| Compound | Symmetry | System | expt. | Functional | Remark | Result |
|---|---|---|---|---|---|---|
| NaAg2ScCl6 | No. 146 | - | - | DFT (r2SCAN) | - | mean atomic volume 24 Å^3/atom |
| Cs2Ga2Bi2O | No. 12 | - | - | DFT (PBEsol) | - | θD from the mean sound velocity 154.0 K |
| TiRh2Al3 | No. 123 | +0.75% biaxial strain in the (001) plane | - | DFT (r2SCAN) | without LO-TO splitting | highest-frequency Γ mode without LO–TO splitting 401 1/cm |
| BaAg2Al | No. 166 | on the lattice of BaCu2Al | - | hybrid DFT (HSE06) | - | calculated band gap 0.0 eV |
| BeMg3S2Te2 | No. 160 | - | - | DFT (r2SCAN) | - | formation energy from the elements -1.2 eV atom⁻¹ |
| Ga5Al3N7P | No. 156 | - | - | DFT (PBEsol) | - | minimum optical phonon frequency ω_min at the Γ point (imaginary modes negative) 52.04 1/cm |
| TaW4 | No. 2 | - | - | LDA (VWN) | - | density of electronic states g(E) within roughly 0.4 eV on either side of the Fermi level 0.409 states/eV per atom |
| Sr2Ag3In | No. 8 | at 3 GPa | - | r2SCAN+SOC | - | density of electronic states g(E) within roughly 0.2 eV on either side of the Fermi level 0.553 states/eV per atom |
| CoNi2CuAl4 | No. 47 | - | - | hybrid DFT (HSE06) | without LO-TO splitting | highest-frequency Γ mode without LO–TO splitting 373 1/cm |
| Sc2Pt2Ni2ZnIn | No. 115 | - | - | HISS | - | B0 147 GPa |
| Hg3Zn3Se5Te | No. 156 | - | - | PET-OMAD-S (machine-learned potential) | without LO-TO splitting | highest-frequency Γ mode without LO–TO splitting 225 1/cm |
| La2InGaO6 | No. 148 | - | - | r2SCAN-L | doubtful: the cell isn't fully relaxed | mean atomic volume 13 Å^3/atom |
| LaAuGa2 | R-3m | +1.5% biaxial strain in the (0001) plane | - | WC | - | density of electronic states g(E) within roughly 0.2 eV on either side of the Fermi level 0.476 states/eV per atom; mean carrier speed at the Fermi energy 5.470 10⁵ m/s |
| Na2SnZrS4 | P2/m | - | - | SevenNet-l3i5 (machine-learned potential) | - | mean atomic volume 23 Å^3/atom |
| Mg3Zn3S2Te3Se | No. 8 | +2% uniaxial strain along [010] | - | GAM | - | mean atomic volume 28 Å^3/atom |
| RbLiGa2S4 | No. 82 | +3% biaxial strain in the (100) plane | - | DD-RSH-CAM | - | calculated band gap 4.2 eV |
| YV2Sn2 | No. 139 | on the lattice of YV2Ge2 | - | DFT (r2SCAN) | - | density of electronic states g(E) within roughly 0.2 eV on either side of the Fermi level 0.421 states/eV per atom |
| Li2PbGeSeS3 | No. 8 | - | - | hybrid DFT (HSE06) | - | calculated band gap 2.8 eV |
| IrBiSe | P213 | - | - | DFT (PBEsol) | - | minimum optical phonon frequency ω_min at the Γ point (imaginary modes negative) 78.10 1/cm; average κL at 300 K 13.59 W/mK; Tr(κL)/3 at 300 K with zero isotopic mass variance 13.68 W/mK |
| Ge2Sn4SiC | No. 38 | +0.8% uniaxial strain along [100] | - | PET-MAD-S 1.6 (machine-learned potential) | - | mean atomic volume 25 Å^3/atom |
| kesterite Cu2ZnSnSe4 | - | -3% uniaxial strain along [001], other dimensions held | unstrained Cu2ZnSnSe4 (I-4): band gap 1.0 eV (direct) | HLE16 | - | calculated min. direct gap 0.612 eV |
| NiCu2Si | No. 119 | - | - | DFT (PBEsol) | - | formation energy from the elements -0.2 eV atom⁻¹ |
| Zr2BiSb | No. 160 | -1.5% uniaxial strain along [0001] | - | DFT (r2SCAN) | without LO-TO splitting | highest-frequency Γ mode without LO–TO splitting 215 1/cm |
| SrO2 | No. 205 | - | SrO2 (I4/mmm): formation enthalpy -153.6 kcal/mol, or -2.22 eV/atom (298 K) | r2SCAN+D3(BJ) | - | formation energy from the elements -2.0 eV atom⁻¹ |